r²SCAN+rVV10 run on single Re atom on freestanding pristine monolayer ZrS₂ in the 1T phase (remark: this method missed its lab check; may not be converged) finished: energy of the Re atom at its global minimum site, bulk Re as reference = 3.60 eV, transition-state energy for passing through the sheet, relative to bulk Re = 5.38 eV
ωB97X-D3(BJ) run on gaseous MoO(NH2NH)(OH)F2 finished: molecular dipole moment = 5.82 D
r²SCAN+rVV10 run on wurtzite-type AlN with boron on 8.33% of the cation sites, segregated to every second (0001) plane, relaxed lattice, Al₄₄B₄N₄₈ simulation cell, single ferroelectric domain (remark: this method missed its lab check) finished: 33 component of the piezoelectric strain tensor d = 4.7 pm/V, 31 component of the piezoelectric strain tensor d = -1.9 pm/V, 15 component of the piezoelectric strain tensor d = -1.5 pm/V, effective piezoelectric coefficient d33,f of a clamped film along c = 3.66 pm/V
r2SCAN run on O diffusion along the coincidence interface of Cu(111) with Ta-terminated WC-type TaN(0001), coincidence-site match of 4:3 surface cells, θ = 30°, TaN strain -0.6%, -0.6% (remark: this method missed its lab check; an idealized interface) finished: interstitial O migration energy along [1̄01] = 1.56 eV, interstitial O migration energy along [12̄1] = 1.56 eV